First-principles data

1. ScF3(100) (5-fold-coordinated site), ligand transfer F* + HCl → Cl* + HF, which hands Cl to a top Sc atom (originally bonded to 5 F), 1.62 nm² supercell: HSE06-D3(BJ)//r2SCAN+rVV10 (remark: r2SCAN+rVV10 missed its lab check on barriers; a barrierless path may exist; a higher saddle may lie on the way; a lower path may exist; the saddle covers only a later part of the step; the saddle may be that of another motion) activation barrier (from the start of the path) 0.75 eV, transition-state energy (relative to the separated reactants) -0.18 eV, overall barrier (largest rise from any state to a later one, desorption included) 0.98 eV
2. bare Al(111), Al atom (bonded to 2 C and Cl) of intact adsorbed AlMe2Cl, coverage 0.91 per nm²: PBEsol ΔSCF on r2SCAN+rVV10 geometries (remark: not checked against measurements) core-level Al 2p3/2 binding-energy shift (relative to Al bonded to 2 C and Cl in gaseous AlMe2Cl, after adding the adsorbate-free surface's work function) -3.35 eV
3. AlN (01-12) surface (P6_3mc, no. 186), wurtzite structure, 18.3 Å slab, relaxed in the 1×1 cell, a corrugated cut whose sides interlock by 0.61 Å, with N outermost on both sides, on one of the slab's two faces, for the outermost N atom: r²SCAN (remark: may depend on the slab's thickness) shortest N-Al distance (the lower of its 2 distinct values) 1.767 Å, shortest N-Al distance (the higher of its 2 distinct values) 1.86 Å, atomic magnetic moment (the lower of its 2 distinct values) 0.02 μB, atomic magnetic moment (the higher of its 2 distinct values) 0.57 μB
4. neutral Nb atom interacting with a neutral I atom in vacuum, lowest-lying state found, unrestricted orbitals: scalar-relativistic r2SCAN expectation value of S² (2.4 Å apart) 6.02